| crystal | symmetry | case | functional | remark | result |
|---|---|---|---|---|---|
| alpha-Al2O3 | R-3c | Ir on Al's site, net spin 3 μB at charge +3 and 2 μB at charge +2 | DFT-r2SCAN | one charge would lose its carrier to a band; such values missed their lab check | effective phonon energy at charge +3, +3/+2 configuration coordinate 63 meV; reorganisation energy λ for q = +2, starting at the q = +3 equilibrium geometry 0.82 eV; HR factor, q = +2, starting at the q = +3 geometry 10; effective phonon energy at charge +2, +3/+2 configuration coordinate 67 meV; full width at half maximum of the emission band at 0 K for electron capture at charge +3 0.63 eV |
| bare NiAl(110) | - | reaction MoCl5 → MoCl4* + Cl*, 0.92 nm² cell | r2SCAN+rVV10 | not checked against measurements | E(adsorbed products) − E(separated reactants), with the surface annealed -3.84 eV |
| near-interface oxygen vacancy with H and F added to it in the a-SiO2/a-InGaZnO4 stack (model 2) | - | 6.6 Å into the amorphous InGaZnO4 from interface 1 | HISS | one site in one model; not checked against measurements | binding energy (positive if bound) relative to a free H atom and a free F atom (charge 0 before and after) 7.72 eV; binding energy (positive if bound) relative to a free H atom and a free F atom (Fermi level at the CBM of amorphous InGaZnO4) 7.72 eV |
| decomposition of adsorbed CO2 to adsorbed CO and adsorbed O on silicon-terminated tetragonal MoSi2(112) with 12.1 preadsorbed oxygen atoms per square nanometer | - | 1.24 nm² cell | rev-vdW-DF2 | the layer has a lower arrangement that the search missed; the barrier may be too high, as the path starts above the reactants' lowest state; the surface itself rearranges; the layer rearranges into a higher form than its reference, and a lower one may exist; may include a further rebuilding of the surface | O-C bond length in the transition state (breaking bond) 2.57 Å; ν_imag of the transition state (magnitude, slab frozen) 83 1/cm; Bader charge on the adsorbate in the transition state (net) -1.41 e; E_ZPE(TS) − E_ZPE(IS) -0.08 eV |
| iridium in place of an tungsten atom in amorphous W2N | - | mean over sites | DFT-r2SCAN | not checked against measurements; a learned potential made the glass; some hops end in hardly any well; sites were chosen for an easy hop of the host's atom | energy barrier for hopping into an adjacent W vacancy 1.64 eV |
| a free-standing (101) film of 8 cation layers cut from polar orthorhombic (Pca21) ZrO2 | - | polar axis c, at +3% biaxial strain, with 1 × (OH⁻ added on the positive face and H⁺ added on the negative face) per 39 Å² cell | r2SCAN+rVV10 | not checked against measurements | bulk-referenced out-of-plane strain between cation planes 1 and 2 (labeled from the face with positive bound polarization charge) -25.1 %; bulk-referenced out-of-plane strain between cation planes 2 and 3 (labeled from the face with positive bound polarization charge) 10.9 %; bulk-referenced out-of-plane strain between cation planes 3 and 4 (labeled from the face with positive bound polarization charge) -3.5 %; bulk-referenced out-of-plane strain between cation planes 4 and 5 (labeled from the face with positive bound polarization charge) 2.2 %; bulk-referenced out-of-plane strain between cation planes 5 and 6 (labeled from the face with positive bound polarization charge) -2.6 %; bulk-referenced out-of-plane strain between cation planes 6 and 7 (labeled from the face with positive bound polarization charge) 6.3 % |
| SiH2F2(a) → SiH2F(a) + F(a) on the Ir(211) facet | - | - | RPBE//rev-vdW-DF2 | it probably has a faster way to split; the reactant is unbound in this method, so this means little | intrinsic activation energy of the surface step, from the adsorbed reactant 0.78 eV |
| shandite-type Ni3Sn2S2 | R-3m | r2SCAN structure | DFT-r2SCAN | - | v_F (Fermi-surface average) 4.54 ×10⁵ m/s |
| low-density non-crystalline InGaZnO4 (mass density 4.75 g/cm³) | - | O atom (bonded to 1 In, 1 Ga and 2 Zn; 3.35 Å from the defect) at an O vacancy (charge 0; the missing O was bonded to 2 In and 1 Zn; nearest metals In at 1.8 Å, Zn at 2.2 Å, In at 2.5 Å, Ga at 3.3 Å and In at 3.6 Å) | DFT-r2SCAN | such values missed their lab check; a learned potential made the glass; includes a lasting rearrangement of the glass | NQCC C_Q for ¹⁷O 2.14 MHz; quadrupolar asymmetry 0.86 |
| monoclinic (P21/c) Hf0.75Zr0.25O2 with Sc on 6.25% of the cation sites and compensating vacancies on 1.56% of the O sites | - | stress-free, one quasi-random Hf23Zr7Sc2O63 cell | r2SCAN+rVV10 | - | mean Z* of Sc 3.87 e; mean Z* of Hf 5.13 e; mean Z* of Zr 5.19 e; mean Z* of O -2.57 e |
| hydroxylated monoclinic HfO2(-111) with 2.3×10¹⁴ cm⁻² terminal and 2.3×10¹⁴ cm⁻² bridging OH groups | - | reaction O-H* + MoO2Cl2 → O-MoO2Cl* + HCl (first ligand exchange), 1.31 nm² cell | RPBE//r2SCAN+rVV10 | r2SCAN+rVV10 missed its lab check on barriers; the saddle covers only part of the step | ΔE‡ (from the adsorbed state) 0.74 eV; apparent barrier referenced to separated reactants 0.46 eV; reverse barrier from an intermediate 0.60 eV; overall activation energy, largest rise from any state to a later one, with desorption included 0.74 eV |
| wurtzite-structure ZnO with an overall cation-site Mg fraction of 25% and the dopants filling adjacent cation layers along c in turn | - | stress-free, Zn36Mg12O48 cell, uniform polarization reversal through the layered hexagonal structure | DFT-r2SCAN | not checked against measurements | switching barrier E_b 73.3 meV per formula unit; ΔE(reversed − initial), same dopant site occupancy 0.0 meV per formula unit |